DFT results

Formula	Symmetry	Case	Method	Average bond length from Ge to its 4 closest atoms [Å]	Average bond length from Si to its 4 closest atoms [Å]
Na$_{4}$SiGeO$_{6}$	Cm, No. 8	1 + 1 superlattice	HSE	1.757	1.642